amorphous InGaZnO4 of low density (5.24 g/cm³), O atom (bonded to 1 In and 2 Zn; 3.61 Å from the defect) at an O vacancy (charge +2; the missing O was bonded to 1 Ga and 3 Zn; nearest metals Zn at 1.8 Å, Ga at 2.0 Å, Zn at 2.8 Å, Zn at 2.8 Å and In at 3.5 Å) | HSE06 on r2SCAN geometries (remark: such values missed their lab check; a learned potential made the glass; includes a lasting rearrangement of the glass) | electric quadrupole coupling constant C_Q of the O-17 nucleus: 3.55 MHz
amorphous mixed oxide of indium, gallium and zinc in the atomic proportions 4:1:1, O atom (bonded to 3 In and 1 Ga; 3.48 Å from the defect) at interstitial H (charge +1; as a hydroxyl; nearest metals Zn at 2.5 Å, In at 2.6 Å, Ga at 2.6 Å, In at 2.7 Å and In at 3.0 Å) | LAK on r2SCAN geometries (remark: such values missed their lab check; a learned potential made the glass) | electric quadrupole coupling constant C_Q of the O-17 nucleus: -1.54 MHz
amorphous mixed oxide of indium, gallium and zinc in the atomic proportions 1:2:1, O atom (bonded to 1 In and 2 Ga at 1.80 to 2.16 Å), quenched, defect-free, sample ID 4 | LAK on r2SCAN geometries (remark: such values missed their lab check; a learned potential made the glass) | electric quadrupole coupling constant C_Q of the O-17 nucleus: 5.96 MHz
amorphous In-Ga-Zn oxide (In:Ga:Zn = 4:2:3), O atom (bonded to 3 In at 2.05 to 2.12 Å), defect-free, quenched sample 3 | r2SCAN with semicore states (remark: such values missed their lab check; a learned potential made the glass) | electric quadrupole coupling constant C_Q of the O-17 nucleus: 4.53 MHz
amorphous mixed oxide of indium, gallium and zinc in the atomic proportions 5:1:3, O atom (bonded to 1 In, 1 Ga and 2 Zn at 1.93 to 2.17 Å), quenched, defect-free, sample ID 4 | DFT (r2SCAN) (remark: such values missed their lab check; a learned potential made the glass) | electric quadrupole coupling constant C_Q of the O-17 nucleus: 2.09 MHz | quadrupolar asymmetry parameter ηQ: 0.73
amorphous mixed oxide of indium, gallium and zinc in the atomic proportions 10:1:1, O atom (bonded to 4 In; 3.13 Å from the defect) at an O vacancy (charge 0; the missing O was bonded to 4 In; nearest metals In at 1.9 Å, In at 2.1 Å, In at 2.3 Å, In at 2.3 Å and In at 3.4 Å) | HSE06 on r2SCAN geometries (remark: such values missed their lab check; a learned potential made the glass) | electric quadrupole coupling constant C_Q of the O-17 nucleus: -1.96 MHz
a-GaZnO (Ga:Zn = 2:1), O atom (bonded to 2 Ga and 1 Zn; 3.72 Å from the defect) at an O vacancy holding two H (charge 0; as two H on metals; the missing O was bonded to 3 Ga; nearest metals Ga at 1.9 Å, Ga at 2.0 Å, Ga at 2.4 Å, Ga at 3.3 Å and Ga at 3.4 Å) | HSE06 on r2SCAN geometries (remark: such values missed their lab check; a learned potential made the glass) | electric quadrupole coupling constant C_Q of the O-17 nucleus: 6.62 MHz
amorphous In-Zn oxide (In:Zn = 5:1), O atom (bonded to 4 In; 2.99 Å from the defect) at interstitial H (charge +1; as a hydroxyl; nearest metals In at 2.5 Å, In at 2.6 Å, In at 2.7 Å, In at 2.9 Å and In at 3.0 Å) | LAK on r2SCAN geometries (remark: such values missed their lab check; a learned potential made the glass) | electric quadrupole coupling constant C_Q of the O-17 nucleus: 2.18 MHz